{"formula": "PuSn", "sg": "Fm-3m", "xc": "GGA-PBEsol", "remark": "not the ground state; doubtful", "magnetic moment [μB/atom]": 2.6}
{"formula": "Fe3PtNi2", "sg": "Pmma", "xc": "rev-vdW-DF2", "magnetic moment [μB/atom]": 1.6}
{"formula": "Sr3MnN3", "sg": "P63/m", "case": "+1% equibiaxial strain in (0001), other strain components zero", "xc": "HSE", "magnetic moment [μB/atom]": 0.3}
{"formula": "PdNi", "sg": "Cmcm", "case": "↑↓↑↓ spin stacking of (100) planes", "xc": "r²SCAN", "magnetic moment [μB/atom]": 0.0}
{"formula": "MnPd3Zn4", "sg": "P4/mmm", "case": "+2% biaxial strain in the (001) plane", "xc": "r²SCAN", "magnetic moment [μB/atom]": 0.4}
{"formula": "BaYMn4P4", "sg": "P4/mmm", "case": "pressurized to 3 GPa", "xc": "GGA-PBEsol", "magnetic moment [μB/atom]": 0.5}
{"formula": "TiCrFe2Ir2Al2", "sg": "P-4m2", "xc": "mBEEF", "remark": "not the ground state", "magnetic moment [μB/atom]": 0.3}
{"formula": "Fe6InGe", "sg": "P4/mmm", "xc": "HSE", "remark": "doubtful: it relaxed to a cell whose proportions differ from the given one's by over 8%", "magnetic moment [μB/atom]": 2.2}
{"formula": "CoIrAl", "sg": "F-43m", "case": "UUD spin structure", "xc": "GGA-PBEsol", "magnetic moment [μB/atom]": 0.2}
{"formula": "Mn2NbS4", "sg": "C2/m", "xc": "PBEsol+SOC", "magnetic moment [μB/atom]": 0.6}
{"formula": "Nb3Fe2Cu", "sg": "P4/mmm", "case": "constrained to the Hf3Fe2Cu lattice", "xc": "MS-PBEl", "magnetic moment [μB/atom]": 0.4}
{"formula": "Ta2Mn3Al", "sg": "P4/mmm", "xc": "LDA", "magnetic moment [μB/atom]": 0.3}